According to GGA-PBE, N substituting for O in CuO (P42/mmc) (6.25% N) has an electronic DOS in a window of about ±0.4 eV centered on the Fermi energy of 0.554 states/eV per atom.
According to GGA-PBEsol, the (100) surface of tetragonal VTaO4 (vanadium tantalum oxide) (I-4m2, tetragonal) (3.9 Å film) has a γ_surf of 0.75 J m-2.
At the GGA-PBE level, monoclinic Sn5GeN8 (Pm, monoclinic) (remark: doubtful: it includes the strain energy of another functional's geometry) shows a Ge3N4–Sn3N4 mixing energy (P63/m endmembers as reference) of 31.16 meV/atom.
According to r²SCAN, a (111)-oriented slab of Ag (about 9 Å thick, with Cu for the outermost Ag) has an electronic DOS in a window of about ±0.2 eV centered on the Fermi energy of 0.297 states/eV per atom.
At the PBE+D3(BJ) level, a sheet of Bi4S3Te3 (C2/m) (1 layer) shows an ionization potential of 5.44 eV.
At the PET-OMat-S (machine-learned potential) level, a neutral Al vacancy (next to 2 Co and 6 Ni) in CoNi2Al3 (Cmmm) (24-atom cell, from the pure elements) shows a formation energy of 2.56 eV.
At the RPBE level, the (10-10) surface of trigonal MoNbAs2 (molybdenum niobium arsenide) (P-3m1, trigonal) (14.4 Å film) shows an electronic DOS in a window of about ±0.2 eV centered on the Fermi energy of 0.521 states/eV per atom.
According to GGA-PBEsol, Sn2S3Se (R-3m) has a volume of 24.0 Å³ per atom.
According to PBE+D3(BJ), Cl substituting for Se (3-fold site) in Sb4Se3Te3 (C2/m) (16.7% Cl) has a lattice constant a of 19.54 Å, a cell parameter along the b axis of 4.242 Å, a length of lattice vector c of 7.154 Å, a ⟨d⟩ from the doped site to its 3 NNs of 2.927 Å and a ΔV/V (per-atom volumes) of 1.698 %.
According to LDA, orthorhombic Si3CGe2 (Imm2, orthorhombic) has an electronic DOS in a window of about ±0.2 eV centered on the Fermi energy of 0.083 states/eV per atom.
At the GGA-PBE level, Sb_Si (next to 6 Si, 1 Ti, 3 W and 2 Zr) in orthorhombic ZrW2TiSi4 (zirconium tungsten titanium silicide) (Pmm2, orthorhombic) (1 in 16) (remark: doubtful: it includes the strain energy of another functional's geometry) shows an energy of substitution of 1.19 eV.
According to LDA, monoclinic In3AlGa4As8 (indium aluminum gallium arsenide) (Pm, monoclinic) (remark: doubtful: the gap is so narrow that the bands may be inverted) has a direction-averaged hole mass mh (harmonic mean) of 0.043 m₀.
According to PET-OMat-S (machine-learned potential), monoclinic Co-Pd-Ni compound CoPd3Ni2 (C2/m, monoclinic) has a lowest zone-centre optic mode frequency (negative when imaginary) of 67.32 cm-1.
At the GGA-PBE level, Zr_Sc in hexagonal Sc-Cd compound ScCd3 (P6_3/mmc, hexagonal) (1 in 6) shows an energy of substitution of 0.51 eV.
According to GGA-PBEsol, neutral Va_Cd in rhombohedral CdHgS2 (cadmium mercury sulfide) (R3m, rhombohedral) (28-atom cell, from the pure elements) has a formation energy of 3.63 eV.
According to GGA-PBE, triclinic TiGeSi2N4O2 (P1, triclinic) has a calculated energy band gap of 2.69 eV.
According to r2SCAN+D3(BJ), neutral Va_N (site 2 of 3) in trigonal GaAl5N6 (gallium aluminum nitride) (P31m, trigonal) (36-atom cell) has a total spin moment per cell of 1 μ_B and a maximum site-projected spin moment of 0.204 μ_B.
At the r²SCAN level, In_Zr in tetragonal Hf3ZrO8 (hafnium zirconium oxide) (P-42m, tetragonal) (1 in 4) shows a total spin moment per cell of 0.999 μ_B and a maximum site-projected spin moment of 0.038 μ_B.
According to r2SCAN+rVV10, a sheet of TlGaSeTe (P-3m1) (2 layers) has an electronic DOS in a window of about ±0.2 eV centered on the Fermi energy of 0.077 states/eV per atom.
At the GGA-PBE level, monoclinic WMoO4 (tungsten molybdenum oxide) (Cm, monoclinic) shows a calculated minimum direct energy gap of 1.400 eV.
According to MACE-MPA-0 (machine-learned potential), monoclinic Fe2GeSi (P2_1, monoclinic) has a ΔHf of -0.28 eV per atom.
At the GGA-PBEsol level, the (010) surface of BaSrBi (Imm2) (10.4 Å film) shows a γ_surf of 0.44 J m-2.
According to GGA-PBE, neutral Va_Si (site 4 of 6) in triclinic Si6Ge5Sn (P1, triclinic) (24-atom cell, from the pure elements) (remark: doubtful) has a formation energy of 1.75 eV.
According to GGA-PBEsol, Hf5ZrN6 (P-6m2) has an electronic DOS in a window of about ±0.4 eV centered on the Fermi energy of 0.249 states/eV per atom.